DFT results

solid V(C12H18N)2 (C12H18N has SMILES c1c[cH-]c(CCN2CCCCC2)c1), molecular crystal, SG P21/c, 2 f.u./primitive cell by r2SCAN+rVV10//rev-vdW-DF2 (remark: the same calculation in rev-vdW-DF2 missed its lab check on differences between like compounds) → static sublimation energy without vibrational contributions 166.3 kJ mol⁻¹, enthalpy of sublimation at 298 K, estimated as the static sublimation energy minus 2RT 161.3 kJ mol⁻¹
the sublimation 1/2 Ca2(iPr-guan)4(s) → CaC18H40N6(g), molecular crystal, space group P-1, 2 formula units per primitive cell, hypothetical packing copied from the Sr analogue by r2SCAN+rVV10//rev-vdW-DF2 (remark: the same calculation in rev-vdW-DF2 missed its lab check on differences between like compounds) → static sublimation energy without vibrational contributions 197.7 kJ mol⁻¹, enthalpy of sublimation at 298 K, estimated as the static sublimation energy minus 2RT 192.7 kJ mol⁻¹